Computed values

gaseous CoCl2(py)⁺, quintet, cation of: dichloro(pyridine)cobalt / ωB97X-D3(BJ) / zero point energy (ZPE): 2.575 eV
Ta2O5 in non-crystalline form, one He atom, in the ring of 7 Ta and 7 O forming one cell's limiting constriction, whose centre lies 1.73 Å from the nearest atom of the undistorted network, shortest contact 2.09 Å for He···O / r2SCAN+rVV10 (remark: a learned potential made the glass) / diffusion jump length λ: 3.8 angstrom / max. net displacement of a matrix atom in the diffusion jump: 0.2 angstrom / ETS − E(shallower site) for that single hop at coarser settings: 0.14 eV / barrier height of that single hop above the lower of its two minima, at coarser numerical settings: 0.73 eV
α-cristobalite SiO2(101) with 4.9 single silanols per nm², band of the torsion of OH bonded to Hf (one mode per cell) at the reacting site before the step Hf-O-H* + SiCl4 → Hf-O-SiCl3* + HCl (earlier: HfCl4 binds at O-H and loses Cl as HCl, then H2O replaces the grafted group's Cl with OH, releasing HCl (three times)), 1.6 nm² cell / PBEsol (remark: such values missed their lab check in r2SCAN+rVV10; less sure, as it couples to atoms that were held) / harmonic normal-mode frequency: 419 1/cm
H-passivated Ge(100)-2×1 with each dimer atom bonded to one H, SiH3Cl adsorbed, cell footprint 1.28 nm², gas pressure set to 10 Pa / transition-state theory on rev-vdW-DF2//r2SCAN+rVV10 (remark: not checked against measurements) / log10 of the fractional coverage of physisorbed or chemisorbed intact molecules in equilibrium with the gas at 250 °C, not counting reactions: -9.4
cubic TiC [No. 225], W diffusion by exchange with a vacancy, substitutional on the Ti site, paired with V_Ti / optB86b-vdW on r2SCAN geometries (remark: the same calculation in r2SCAN missed its lab check; a lower, disordered structure isn't counted; a lower path may be missing) / activation energy of diffusion at a fixed vacancy concentration: 5.38 eV
BN [F-43m], Fe on B's site, with the pure elements as reservoirs / r2SCAN with HSE06 band edges (remark: not checked against measurements) / formation energy with the Fermi level at midgap: 7.02 eV / most stable charge state with the Fermi level at midgap: 0.00 e
corundum-type Ga2O3, substitutional C on the Ga site, defect charge +1, with off-site relaxation of C, no phonon scattering by electrons or holes, mean over crystal directions / HSE06 (partly with r2SCAN force constants) + T-matrix and Boltzmann transport (remark: the same calculation in r2SCAN missed its lab check on dopants that give free carriers; the defect's scattering is probably a little low) / threshold defect concentration (10% decrease in lattice thermal conductivity κ_lat, 300 K): 4.2e+19 cm⁻³ / threshold defect concentration (50% decrease in lattice thermal conductivity κ_lat, 300 K): 6.6e+20 cm⁻³
Hf0.5Zr0.5O2:Ga,Sc (P21/c monoclinic), Ga on 6.25% and Sc on 6.25% of cation sites, compensating vacancies on 3.12% of O sites, zero external stress, random alloy modelled by one Hf14Zr14Ga2Sc2O62 SQS / LDA (remark: not checked against measurements; a more distorted form of the stress-free polar phase is lower) / energy relative to the polar o-phase (Pca2_1): -40.3 meV per formula unit
amorphous indium gallium zinc oxide with an atomic ratio of In:Ga:Zn = 2:2:1, O atom (bonded to 2 In, 1 Ga and 1 Zn; 3.46 Å from the defect) at interstitial H (charge -1; as a hydroxyl; nearest metals Zn at 2.3 Å, Ga at 2.4 Å, Ga at 2.4 Å, In at 2.8 Å and In at 2.9 Å) / r2SCAN (remark: such values missed their lab check; a learned potential made the glass; it may ionize in a larger cell; metals trap two of the electrons, and in HSE06 such forms are almost never as stable as charge +1) / ¹⁷O NMR quadrupolar coupling parameter C_Q: -2.81 MHz / electric field gradient asymmetry parameter: 0.06
bare C54-phase TiSi2(001), F atom (in C4F5; bonded to C; F-C 1.36 Å; one of 4 alike) of reacted octafluorocyclobutane (split into F (on Ti), C4F5 (on Ti) and 2 × F (on Si and Ti)), surface coverage 0.64 nm⁻² / r2SCAN ΔSCF on r2SCAN+rVV10 geometries (remark: its lab check passed, but had no case like this; the thin slab distorts; the surface is metastable, as it has a lower form; other products may be lower) / binding energy Eb of the fluorine 1s level with respect to the Fermi energy after calibration to one experimental line: 686.67 eV
amorphous oxide of Ga and Zn in the atomic ratio 5:1, Zn atom (neighbours O at 1.90, 1.90 and 2.11 Å; nearest metal Ga at 2.89 Å; 2.04 Å from the defect) at an O vacancy (charge +1; the missing O was bonded to 2 Ga and 1 Zn; nearest metals Ga at 1.8 Å, Zn at 2.0 Å, Ga at 2.7 Å, Ga at 3.2 Å and Ga at 3.7 Å) / HSE06 on r2SCAN geometries (remark: a learned potential made the glass; this form is never the stable one in HSE06) / s-projected atomic spin population (PAW sphere): 0.023 electrons / l = 1 projected spin population in the atom's PAW augmentation sphere: 0.028 electrons / d-projected spin population within the atomic PAW sphere: 0.006 electrons
am-InGaZnO4, O atom (bonded to 1 In, 2 Ga and 1 Zn; to 1 In and 2 Ga without the defect; 3.10 Å from the defect) at an O vacancy holding one H (charge -1; as H on metal; the missing O was bonded to 1 In and 2 Ga; nearest metals Ga at 1.5 Å, Zn at 1.6 Å, Zn at 2.3 Å, Ga at 2.5 Å and Ga at 3.0 Å) / r2SCAN (remark: such values missed their lab check; a learned potential made the glass; metals trap two of the electrons, and in HSE06 such forms are almost never as stable as charge +1) / ¹⁷O NMR quadrupolar coupling parameter C_Q: 3.35 MHz / electric field gradient asymmetry parameter: 0.43